NiAs-type SnCu (P63/mmc, No. 194), (10-10) slab, t_film = 14.2 Å by GGA-PBEsol → average nearest-neighbor distance 2.564 Å, film thickness measured between the outermost atomic centers 12.69 Å, separation of the closest pair of atoms 2.465 Å
MnNiSeTe (P3m1), (11-20) surface, 5.8 Å film by GGA-PBE → average nearest-neighbor distance 2.435 Å, film thickness measured between the outermost atomic centers 5.021 Å, separation of the closest pair of atoms 2.343 Å